{"formula": "CsErS2", "sg": "R-3m, no. 166", "xc": "HSE06", "calculated band gap [eV]": 2.98}
{"formula": "Zr2NiSi", "sg": "P-1, no. 2", "xc": "vdW-DF2", "remark": "doubtful: it includes the strain energy of another functional's geometry", "energy relative to the Pmma order [meV/atom]": -32.14}
{"formula": "C11H12FIN4O3", "sg": "P1, no. 1", "case": "external pressure of 0.5 GPa", "xc": "HSE12s+SOC", "calculated band gap [eV]": 3.80}
{"formula": "La4CoAg2", "sg": "C2/m, no. 12", "case": "external pressure of 6 GPa", "xc": "r2SCAN+SOC", "volume [Å³ per atom]": 24.3}
{"formula": "Zr3Ni4Zn2", "sg": "C2/m", "xc": "PBEsol", "formation energy [eV per atom]": -0.37}
{"formula": "akimotoite (MgSiO3)", "case": "under uniaxial strain of -1.5% in the [1-100] direction", "measured": "unstrained MgSiO3 (enstatite, Pbca): band gap 8.8 eV (300 K, normal-incidence specular reflectance)", "xc": "r2SCAN", "calculated band gap [eV]": 7.22}
{"formula": "SiBr3At", "sg": "Pmn2_1, no. 31", "xc": "r2SCAN+D3(BJ)", "volume [Å³ per atom]": 38.0}
{"formula": "La2NiO4", "sg": "I4/mmm", "case": "+4.5% uniaxial strain along [001]", "xc": "r2SCAN", "remark": "not the ground state; doubtful: two programs disagree under PBEsol", "energy relative to the unstrained cell [meV/atom]": 16.81}
{"formula": "V7Ni", "sg": "Im-3m, no. 229", "xc": "LDA", "volume [Å³ per atom]": 12.2}
{"formula": "HfTiZr2O2", "sg": "P1, no. 1", "xc": "LDA", "calculated band gap [eV]": 0.00}
{"formula": "C4H2N4S4", "sg": "C2/c", "case": "at 1.5 GPa", "xc": "rVV10", "remark": "doubtful", "hole mass (harmonic mean over directions) [m_e]": 3.473}
{"formula": "Li2SiWO6", "sg": "R-3, no. 148", "case": "R-3 configuration, 0% heteroatomic pairs", "xc": "r2SCAN", "energy relative to the R3 order [meV/atom]": 185.8}